Computed values

formula; case; method; remark; C_Q(¹¹⁵In) [MHz]
InGaZnO4 in the amorphous phase; "In atom (bonded to 5 O; to 6 O without the defect; 2.50 Å from the defect) at an O vacancy holding two H (charge +2; as one H on metal and a hydroxyl; the missing O was bonded to 3 In and 1 Zn; nearest metals Zn at 1.7 Å, In at 2.2 Å, In at 2.3 Å, In at 2.5 Å and Zn at 3.0 Å)"; LAK on r2SCAN geometries; "such values missed their lab check, which had only other elements; a learned potential made the glass"; 183